Calculated properties

| formula | space group | theory | net magnetic moment [μB/atom] |
|---|---|---|---|
| hexagonal Nb2PdAl3 | P63/mmc | r²SCAN | 0.00 |
| Pd12Au6Sn | R-3 | r²SCAN | 0.00 |